Computed values

cubic Na2S by r2SCAN => electronic permittivity 3.20
ZrSnO4 [Pnc2, No. 30] by r2SCAN => electronic permittivity 4.42, lowest optical vibration at Γ 128 cm⁻¹, highest vibration at Γ, with the longitudinal shift 770 cm⁻¹, mean frequency of the polar vibrations 237 cm⁻¹
NaN3 [I4/mcm] by PBEsol => electronic permittivity 2.85, lowest optical vibration at Γ 115 cm⁻¹, highest vibration at Γ, with the longitudinal shift 2178 cm⁻¹, polar coupling factor 1/ε∞ − 1/ε0 0.223; vs measured: NaN3 (R-3m): electronic permittivity 2.2
Rb2KInF6 [I4/m, No. 87] by r2SCAN => electronic permittivity 2.03, lowest optical vibration at Γ -14 cm⁻¹, highest vibration at Γ, with the longitudinal shift 499 cm⁻¹
K5Ti3O6F5 [P21/m] by r2SCAN => electronic permittivity 3.02
BeSn2F6 [C2] by r2SCAN => electronic permittivity 2.90
TiSn6F16 [C2/c, No. 15] by r2SCAN => electronic permittivity 3.28
GaSbO3 [Pc, No. 7] by r2SCAN => electronic permittivity 4.28, lowest optical vibration at Γ 63 cm⁻¹, highest vibration at Γ, with the longitudinal shift 854 cm⁻¹, mean frequency of the polar vibrations 117 cm⁻¹
Ca2NiTiO6 [C2/m, No. 12] by r2SCAN => electronic permittivity 9.55, lowest optical vibration 70 cm⁻¹, highest vibration at Γ, with the longitudinal shift 792 cm⁻¹, largest principal refractive index 3.14, largest principal Born charge of Ti 8.86 e
BaMoO4 [P-6, No. 174] by r2SCAN => electronic permittivity 3.45, lowest optical vibration at Γ -324 cm⁻¹, highest vibration at Γ, with the longitudinal shift 881 cm⁻¹
LiSrBi [Pnma, No. 62] by r2SCAN => electronic permittivity 9.94
KBF4 [F-43m, No. 216] by r2SCAN => electronic permittivity 1.67
WOBr3 [P-1, No. 2] by r2SCAN => electronic permittivity 6.25
NaLiZnO2 [P3m1, No. 156] by r2SCAN => electronic permittivity 3.33, lowest optical vibration at Γ 152 cm⁻¹, highest vibration at Γ, with the longitudinal shift 647 cm⁻¹
Rb2Zn2TeS4 [C2/m, No. 12] by r2SCAN => electronic permittivity 5.22
Ba5Hf5Ge2S19 [P21, No. 4] by r2SCAN => electronic permittivity 7.41
NaSeO2F [Cc, No. 9] by r2SCAN => electronic permittivity 2.75, lowest optical vibration at Γ 82 cm⁻¹, highest vibration at Γ, with the longitudinal shift 926 cm⁻¹, mean frequency of the polar vibrations 140 cm⁻¹
PdTeIBr [P-1, No. 2] by r2SCAN => electronic permittivity 13.15
ScSbO3 [R-3, No. 148] by r2SCAN => electronic permittivity 3.98
Li4BN2(N3) [P2/m, No. 10] by r2SCAN => electronic permittivity 3.00, lowest optical vibration at Γ 142 cm⁻¹, highest vibration at Γ, with the longitudinal shift 2219 cm⁻¹
Na3PO4 [Pnma, No. 62] by r2SCAN => electronic permittivity 2.16
RbBr2 [C2/m, No. 12] by r2SCAN => electronic permittivity 3.40
CsTaB2O6 [P-62m, No. 189] by r2SCAN => electronic permittivity 3.28, lowest optical vibration at Γ 3 cm⁻¹, highest vibration at Γ, with the longitudinal shift 1584 cm⁻¹, mean frequency of the polar vibrations 22 cm⁻¹
RaPb2Cl6 [Immm] by r2SCAN => electronic permittivity 3.73
SrPb2F6 [Immm] by HSE06 => electronic permittivity 2.70, lowest optical vibration 46 cm⁻¹, top vibration frequency 347 cm⁻¹
InSnBr3 [R3c, No. 161] by r2SCAN => electronic permittivity 5.24
Na2Th2P3F [R3m, No. 160] by r2SCAN => electronic permittivity 7.78, lowest optical vibration at Γ 43 cm⁻¹, highest vibration at Γ, with the longitudinal shift 398 cm⁻¹, lowest polar vibration 43 cm⁻¹, static birefringence 3.18
PdGe2Se2S2 [P2/m, No. 10] by r2SCAN => electronic permittivity 8.05
Li2MgF4 [Pbam] by r2SCAN => electronic permittivity 1.93, lowest optical vibration 41 cm⁻¹, highest vibration at Γ, with the longitudinal shift 652 cm⁻¹, polar coupling factor 1/ε∞ − 1/ε0 0.380
TiO(C2O4) [Imm2, No. 44] by r2SCAN => electronic permittivity 3.34
SmBiNb2O8 [C2] by r2SCAN => electronic permittivity 5.26, lowest optical vibration 83 cm⁻¹, highest vibration at Γ, with the longitudinal shift 818 cm⁻¹, width of negative permittivity between 770 and 1250 cm⁻¹ 0 cm⁻¹
K2CaBeF6 [Fm-3m, No. 225] by r2SCAN => electronic permittivity 2.14, lowest optical vibration 84 cm⁻¹, highest vibration at Γ, with the longitudinal shift 569 cm⁻¹, polar coupling factor 1/ε∞ − 1/ε0 0.371